| formula | symmetry | case | method | result | observed |
|---|---|---|---|---|---|
| BiAgBa | No. 194 | Sr substituting for Ba, 1-in-8 replacement | GGA-PBEsol | energy of substitution 0.20 eV | - |
| zircon-type ZrSiO$_{4}$ | - | - | DFT-LDA | unit cell dimension a 6.551 Å; unit cell dimension c 5.949 Å; crystal density 4.769 g/cm^3; mean NN distance 1.707 Å; smallest interatomic separation 1.629 Å | a = 6.604, c = 5.979 Å (zircon, 298 K, X-ray diffraction), density = 4.7 g/cm³ (zircon, mineral) |
| (311)-oriented body-centered cubic Sr surface | - | film thickness 6.5 Å | GGA-PBEsol | mean NN distance 3.977 Å; extent of the slab's atomic coordinates along the surface normal 5.407 Å; smallest interatomic separation 3.920 Å | - |
| CoBe | No. 221 | - | GGA-PBEsol | mean density of states in a window of roughly ±0.4 eV centred on E$_{F}$ 0.883 states/eV per atom; spin polarization near E$_{F}$ -41.72 %; highest spin moment of any atom 0.404 μ_B; direction-averaged ω$_{p}$ 7.183 eV; ⟨ρλ⟩ (orientational average) 4.726 10⁻¹⁶ Ω m² | - |